Computed values

Calculations on gaseous TaCl3(NEtMe)⁻ (singlet, anion of: trichloro(ethylmethylamido)tantalum) with PBE0-D3(BJ)//ωB97X-D3(BJ) (remark: a ground state's spin is unsure) yield an electronic energy of the triplet relative to the singlet of -0.01 eV.
With GGA-PBEsol, we obtain for the band of the symmetric Si-H stretch of SiH3 bonded to Ge (one mode per cell) at the reacting site after the step SiH4(g) → SiH3* + H* (at the two atoms of one dimer (bare Si and bare Ge)) on Si (001) (2×1 phase, H-capped elsewhere) (cell area 2.4 nm²) (remark: not checked against measurements; the product may have lower forms; rough, from few k-points) an infrared intensity (per cell, summed over both in-plane directions) of 38 km/mol.
With transition-state theory on HSE06-D3(BJ)//r2SCAN+rVV10, we obtain for the reaction N-H* + MoO2Cl2 → N-MoO2Cl* + HCl at a full inhibitor layer of phenol (bound by phenol → C6H5O* + H*; 1.7 per nm²) on amorphous Si$_{3}$N$_{4}$ surface with 4.3 NH$_{2}$ nm⁻² and 4.3 NH nm⁻² (1.16 nm² surface unit cell, gas-phase pressure of 10 Pa) (remark: not checked against measurements; its edge-sharing tetrahedra may be unusually reactive; one patch of a glass that a learned potential made; the slab has a lower form; with estimated vibrations) a log10 of the net rate per site in s⁻¹, ignoring competing reactions (250 °C) of 1.2, a log10 of the net rate per site in s⁻¹, ignoring competing reactions (400 °C) of 2.2 and a log10 of the net rate per site in s⁻¹, ignoring competing reactions (550 °C) of 1.8.
With rev-vdW-DF2, we obtain for RuO$_{2}$ adsorbed on the (100) facet of RuAl with Al as the terminating layer (remark: this method missed its lab check) an adsorption energy (negative if bound) of -6.31 eV and a formation energy (against Ru(s), H2O(g) and H2(g)) of -0.28 eV.
Calculations on the band of the symmetric C-H stretch of CH3 bonded to Si (2 modes per cell) at the reacting site after the step O-H* + SiMe3(NMe2) → O-SiMe2(NMe2)* + CH4 on amorphous SiO2 with 4.1 OH per nm² (1.5 nm² cell) with r2SCAN+rVV10 (remark: one small patch, and a learned potential made the glass; noisy force constants; the product may have lower forms) yield a Cartesian force constant between the bond's two atoms (along the bond) of 30.2 eV/Å².
Calculations on a Ga atom (neighbours O at 1.82, 1.86, 1.87 and 1.95 Å; nearest metal Ga at 2.98 Å; 4.5 Å from the defect) at an O vacancy holding one H (charge 0; as H on metal; the missing O was bonded to 3 Ga; nearest metals Ga at 1.5 Å, Ga at 1.8 Å, Ga at 2.1 Å, Ga at 3.2 Å and Ga at 3.7 Å) in amorphous Ga-Zn oxide (Ga:Zn = 5:1) with LAK on r2SCAN geometries (remark: not checked against measurements; a learned potential made the glass; the isotropic part lacks core polarization; this form is never the stable one in HSE06) yield an isotropic ⁶⁹Ga hyperfine coupling of 59.2 MHz, a principal ⁶⁹Ga hyperfine value (smallest in size) of 56.2 MHz, a principal ⁶⁹Ga hyperfine value (middle in size) of 56.9 MHz and a principal ⁶⁹Ga hyperfine value (largest in size) of 64.5 MHz.
With B3LYP-D4/C-PCM with no outer waters, we obtain for [CoCl$_{2}$(H$_{2}$O)$_{4}$]+ in aqueous media (octahedral coordination, spin singlet) (remark: a closed shell was kept, though an open one is lower) a bond length from Co to Cl of 2.251 Å, a shortest bond length from Co to water of 1.930 Å and a longest bond length from Co to water of 1.936 Å.
Calculations on TiO$_{2}$:Te (rutile, 1 Te_Ti in 16 f.u.) (stress-free, space group Fmm2) with HSE06 on r2SCAN+rVV10 geometries (remark: not checked against measurements; its symmetry isn't settled) yield a computed band gap of 2.2 eV.